Computed values

| crystal | space group | system | theory | remark | result |
|---|---|---|---|---|---|
| NbSnSe4 | C2/m | - | SevenNet-0 (machine-learned potential) | doubtful: it includes the strain energy of another functional's geometry | heat of formation -0.58 eV per atom |
| BaPd6Si4 | P-6m2 | neutral Si vacancy (9-fold site), 33-atom cell | HSE06 hybrid DFT | - | average DOS within approximately ±0.4 eV of the Fermi level 0.300 states/eV per atom |
| AuGa | Pnma | (100) surface, 9.1 Å film | r2SCAN meta-GGA | doubtful | average DOS within approximately ±0.2 eV of the Fermi level 0.341 states/eV per atom |
| ZrNiGe (1 0 0) | P4/nmm | 13.3 Å thin film | vdW-DF3-opt2 | - | average DOS within approximately ±0.2 eV of the Fermi level 0.761 states/eV per atom |
| Hf6TiN7 | R-3 | neutral interstitial hydrogen atom, 28-atom supercell | DFT-LDA | - | average DOS within approximately ±0.4 eV of the Fermi level 0.323 states/eV per atom |
| LaNi4Si2 (1 0 1) | I4/mcm | 7.7 Å thin film | OFR2 | doubtful: it includes the strain energy of another functional's geometry | E_surf 1.70 J/m^2 |
| Sr4RuFe3O12 | P4/mmm | - | r2SCAN meta-GGA | - | unit cell dimension a 5.488 angstrom; unit-cell parameter c 7.753 angstrom |
| Y5SbBi4 | Immm | neutral H interstitial, 30-atom cell, from the pure elements | SevenNet-l3i5 (machine-learned potential) | - | formation enthalpy 0.23 eV |